Task: estimate the r2SCAN+rVV10 shifted to the HSE06 gap result for orthorhombic Br1 Cl2 K5 O1 (space group #71).
Answer: refractive index along the a axis at 589 nm 1.59, nb(589 nm) 1.61 and real part of the refractive index for E ∥ c at 589 nm 1.59